Computed values

According to r2SCAN-D4//ωB97X-D3(BJ), the gas-phase dissociative electron attachment e⁻ + GaCpMe2 → GaMe2⁻ + Cp (remark: not checked against measurements) has a thermochemical threshold energy at 0 K of 1.94 eV. At the PBE0-D3(BJ)//ωB97X-D3(BJ) level, the gas-phase dissociative electron attachment e⁻ + ZrCp(NH2)3 → Zr(NH2)3 + Cp⁻ (remark: not checked against measurements) shows a thermochemical threshold energy at 0 K of 2.25 eV. At the PBE0-D3(BJ)//ωB97X-D3(BJ) level, the dissociation of an isolated Si3Cl8 molecule into SiCl3SiCl2SiCl2 and Cl⁻ upon capture of a free electron (parent molecule: octachlorotrisilane) (remark: not checked against measurements) shows a thermochemical threshold energy at 0 K of 0.92 eV. According to CCSD(T)//ωB97X-D3(BJ), S-atom loss on electron ionization of gaseous WSCl (products: WCl⁺ + S + 2 e⁻) (remark: not checked against measurements) has a thermochemical threshold energy at 0 K of 13.49 eV. At the ωB97M-V//ωB97X-D3(BJ) level, the gas-phase dissociative ionization e⁻ + TaCl4(NEt2) → TaCl3(NEt2) + Cl⁺ + 2 e⁻ (remark: not checked against measurements) shows a thermochemical threshold energy at 0 K of 16.70 eV. At the B2GP-PLYP-D3(BJ)//ωB97X-D3(BJ) level, Cl-atom loss on electron ionization of gaseous POCl2 (products: POCl⁺ + Cl + 2 e⁻) (remark: not checked against measurements) shows a thermochemical threshold energy at 0 K of 12.56 eV. At the r2SCAN-D4//ωB97X-D3(BJ) level, the gas-phase dissociative ionization e⁻ + InMe2(NEtMe) → InMe2⁺ + NEtMe + 2 e⁻ (remark: not checked against measurements) shows a thermochemical threshold energy at 0 K of 8.30 eV. At the CCSD(T)//ωB97X-D3(BJ) level, the gas-phase dissociative ionization e⁻ + GeHEt2 → GeHEt⁺ + C2H5 + 2 e⁻ (remark: not checked against measurements) shows a thermochemical threshold energy at 0 K of 10.26 eV. According to B2GP-PLYP-D3(BJ)//ωB97X-D3(BJ), the gas-phase ion-pair formation e⁻ + Ga(CH2Ph)Cl2 → Ga(CH2Ph)Cl⁺ + Cl⁻ + e⁻ (remark: not checked against measurements) has a thermochemical threshold energy at 0 K of 7.48 eV. According to B2GP-PLYP-D3(BJ)//ωB97X-D3(BJ), the gas-phase dissociative ionization e⁻ + i-C4H10 → iBu + H⁺ + 2 e⁻ (parent molecule: isobutane) (remark: this method's mean absolute error is over its lab check's limit) has a thermochemical threshold energy at 0 K of 17.80 eV. According to PBE0-D3(BJ)//ωB97X-D3(BJ), the gas-phase dissociative electron attachment e⁻ + SiF(OMe)3 → SiF(OMe)2⁻ + OCH3 (remark: not checked against measurements) has a thermochemical threshold energy at 0 K of 3.45 eV. According to CCSD(T)//ωB97X-D3(BJ), CF3⁻ formation through loss of neutral HOCO in DEA to gaseous CF3COOH (parent molecule: trifluoroacetic acid) (remark: not checked against measurements) has a thermochemical threshold energy at 0 K of 2.13 eV. At the CCSD(T)//ωB97X-D3(BJ) level, the gas-phase dissociative electron attachment e⁻ + AlH(NMe2)2 → Al(NMe2)2 + H⁻ (remark: not checked against measurements) shows a thermochemical threshold energy at 0 K of 2.99 eV. At the CCSD(T)//ωB97X-D3(BJ) level, Cl atom elimination from InCl(OH)2 upon gas-phase electron capture to leave the In(OH)2⁻ anion (remark: not checked against measurements) shows a thermochemical threshold energy at 0 K of 1.32 eV. According to r2SCAN-D4//ωB97X-D3(BJ), dissociative electron ionisation of an isolated CBr2 molecule giving neutral CBr, Br⁺ and 2 outgoing electrons has a thermochemical threshold energy at 0 K of 14.59 eV. According to B2GP-PLYP-D3(BJ)//ωB97X-D3(BJ), the gas-phase dissociative ionization e⁻ + MoCl3(OiPr) → MoCl3⁺ + OiPr + 2 e⁻ (remark: not checked against measurements) has a thermochemical threshold energy at 0 K of 12.49 eV. At the r2SCAN-D4//ωB97X-D3(BJ) level, the gas-phase ion-pair formation e⁻ + Zr(MeCp)2Me(OMe) → Zr(MeCp)2(OMe)⁺ + CH3⁻ + e⁻ (remark: not checked against measurements) shows a thermochemical threshold energy at 0 K of 7.90 eV. At the CCSD(T)//ωB97X-D3(BJ) level, O atom elimination from MoO2Br upon gas-phase electron capture to leave the MoOBr⁻ anion (remark: not checked against measurements; some of this molecule's thresholds have a large triples correction; a ground state's spin is unsure) shows a thermochemical threshold energy at 0 K of 4.78 eV. At the r2SCAN-D4//ωB97X-D3(BJ) level, the gas-phase dissociative electron attachment e⁻ + TiCp2Cl → TiCpCl + Cp⁻ (remark: not checked against measurements) shows a thermochemical threshold energy at 0 K of 1.92 eV. According to B2GP-PLYP-D3(BJ)//ωB97X-D3(BJ), the gas-phase dissociative electron attachment e⁻ + InCl2(OEt) → InCl(OEt)⁻ + Cl (remark: not checked against measurements) has a thermochemical threshold energy at 0 K of 0.65 eV. According to CCSD(T)//ωB97X-D3(BJ), F atom elimination from SbHF upon gas-phase electron capture to leave the SbH⁻ anion (remark: not checked against measurements) has a thermochemical threshold energy at 0 K of 2.97 eV. At the CCSD(T)//ωB97X-D3(BJ) level, the dissociation of an isolated PCl2Br molecule into PCl2 and Br⁻ upon capture of a free electron (remark: not checked against measurements) shows a thermochemical threshold energy at 0 K of -0.70 eV. At the ωB97M-V//ωB97X-D3(BJ) level, the gas-phase ion-pair formation e⁻ + TiMeCl2 → TiMeCl⁺ + Cl⁻ + e⁻ (remark: not checked against measurements) shows a thermochemical threshold energy at 0 K of 8.50 eV. At the PBE0-D3(BJ)//ωB97X-D3(BJ) level, the gas-phase dissociative electron attachment e⁻ + SiH2Br2 → SiHBr2⁻ + H (remark: not checked against measurements) shows a thermochemical threshold energy at 0 K of 1.15 eV. At the CCSD(T)//ωB97X-D3(BJ) level, the gas-phase dissociative electron attachment e⁻ + Sn(NEtMe) → Sn + NEtMe⁻ (remark: not checked against measurements; an atom's spin-orbit lowering may be too small) shows a thermochemical threshold energy at 0 K of 1.93 eV. At the PBE0-D3(BJ)//ωB97X-D3(BJ) level, Br atom elimination from RuClBr upon gas-phase electron capture to leave the RuCl⁻ anion (remark: not checked against measurements) shows a thermochemical threshold energy at 0 K of 2.14 eV. At the r2SCAN-D4//ωB97X-D3(BJ) level, the gas-phase dissociative electron attachment e⁻ + TiCp2Cl2 → TiCp2Cl⁻ + Cl (remark: not checked against measurements) shows a thermochemical threshold energy at 0 K of 2.56 eV. According to CCSD(T)//ωB97X-D3(BJ), the gas-phase dissociative electron attachment e⁻ + CuCl(SMe2) → Cu(SMe2) + Cl⁻ (remark: not checked against measurements) has a thermochemical threshold energy at 0 K of 1.55 eV. According to CCSD(T)//ωB97X-D3(BJ), the gas-phase dissociative ionization e⁻ + SiH2(nPr) → SiH(nPr)⁺ + H + 2 e⁻ (remark: not checked against measurements) has a thermochemical threshold energy at 0 K of 10.81 eV. According to ωB97M-V//ωB97X-D3(BJ), electron-impact ion-pair formation from gas-phase MoCl2I giving MoClI⁺ and Cl⁻ (remark: not checked against measurements) has a thermochemical threshold energy at 0 K of 8.78 eV. At the B2GP-PLYP-D3(BJ)//ωB97X-D3(BJ) level, the gas-phase dissociative electron attachment e⁻ + Al(OEt)2 → Al(OEt) + OEt⁻ (remark: not checked against measurements) shows a thermochemical threshold energy at 0 K of 1.14 eV. At the ωB97M-V//ωB97X-D3(BJ) level, the gas-phase dissociative ionization e⁻ + InMe2(SiMe3) → InMe(SiMe3)⁺ + CH3 + 2 e⁻ (remark: not checked against measurements) shows a thermochemical threshold energy at 0 K of 8.04 eV.